First-principles data

Within r²SCAN, SrSiO3 [Pm-3m] is found to have a formation enthalpy of -2.99 eV per atom. Experiment gives SrSiO3 (C2/c) a formation enthalpy of -1601 kJ/mol (298 K).

Ac2Co2O3Se2 [I4/mmm, tetragonal] was studied in r²SCAN, where its maximum local magnetic moment equals 2.40 Bohr magnetons, its magnetisation μ_0M equals 0.00 T and its energy of the lowest non-ferromagnetic order relative to the ferromagnetic state equals -102 meV per magnetic atom.